First-principles data

[r2SCAN meta-GGA] trigonal lead niobium oxide (Pb4Nb2O9) (No. 164): hole conductivity effective mass (directional harmonic mean) = 1.538 mₑ
[DFT (PBE)] Cu6STeCl2 (C2) (remark: doubtful): hole conductivity effective mass (directional harmonic mean) = 0.930 mₑ
[DFT (PBE)] GaS, sheet, +1.5% biaxial strain in its plane (remark: doubtful): hole conductivity effective mass (directional harmonic mean) = 2.755 mₑ
[PBE+D3(BJ)] orthorhombic strontium calcium zinc arsenide (SrCa3Zn2As4) (No. 38) (remark: doubtful: the gap is so narrow that the bands may be inverted): hole conductivity effective mass (directional harmonic mean) = 0.360 mₑ
[r²SCAN+D3(BJ)] orthorhombic SiSe2 (No. 72), -2.4% uniaxial strain along [001]: hole conductivity effective mass (directional harmonic mean) = 1.322 mₑ, E_strained − E_unstrained = 4.825 meV per atom, uniaxial stress σ (positive in tension) = -2.198 GPa
[PBE+D4] trigonal indium gallium selenide (InGa3Se4) (No. 156): hole conductivity effective mass (directional harmonic mean) = 0.179 mₑ
[DFT (PBEsol)] anatase-type SnO2, +2.4% biaxial strain in the (001) plane (remark: doubtful): hole conductivity effective mass (directional harmonic mean) = 2.558 mₑ
[DFT (PBE)] NbVO5 (Cm), +6.75% shear strain between [010] and [100] (remark: doubtful): hole conductivity effective mass (directional harmonic mean) = 2.160 mₑ